Computed values

cubic Ba2CuBi (Fm-3m), carriers: electrons | full matrix elements in PBEsol, on HSE06's bands | electron mobility calculated with full electron–phonon matrix elements: 680 cm²/(V s)
hexagonal CaMg2P2 (P63/mmc) | DD-RSH-CAM | theoretical DD-RSH-CAM minimum direct gap minus fundamental gap: 0.49 eV
AlTi4N5 (P3m1), (10-14) surface | r²SCAN | surface formation energy: 1.58 J m-2
Ti2NTe2 (I4/mmm) | r2SCAN+D4 | atomic volume: 22.3 Å³ per atom
rhombohedral LiMgTi2TaC2O3 (R3m), spin-orbit: if heavy | Ziman's formula (on r2SCAN's electron-phonon coupling, with PBEsol's spin-orbit correction) | phonon-limited TCR at room temperature (r2SCAN, including any SOC correction): 0.437 % per K
rhombohedral Ti4Mo3 (R-3) | r²SCAN | atomic volume: 16.1 Å³ per atom
LiY2AlB8 (Amm2) | GGA-PBEsol | ΔHf: -0.52 eV/atom
tetragonal ZrGeO4 (zirconium germanate) (I41/amd) | r²SCAN | fully quasi-harmonic mean linear thermal expansivity at room temperature computed with r2SCAN: 2.7 ppm/K | fraction of the positive contribution to thermal expansion canceled by modes with negative Grüneisen parameters at room temperature (r2SCAN): 26 %
tetragonal La2Ag2NiO4 (P4/mmm) | r²SCAN | C*: 16 | lightness index L*: 58 | a* (CIE 1976 L*a*b*): 8 | b* color value (+ yellow, − blue): 14 | minimum ħω_p over polarizations: 0.45 eV | ωp,mid/ωp,max (principal values): 0.93
KCu4Se3 (P4/mmm), (102) surface | r²SCAN | surface formation energy: 0.25 J m-2
tetragonal La2InO2 (I4/mmm) | Boltzmann equation in r2SCAN (remark: without scattering by spins) | ratio of maximum to minimum directional lattice thermal conductivity at room temperature from the Boltzmann transport equation with the r2SCAN functional: 3.65 | κ_lat along the lowest-conductivity axis (T = 300 K, BTE, r²SCAN): 1.17 W/m·K | mean κ_lat at room temperature obtained by solving the phonon Boltzmann equation with r2SCAN force constants: 3.25 W/m·K
cubic ScGe3 (Pm-3m) | r2SCAN, from the Fermi surface | average plasma frequency ωp: 8.58 eV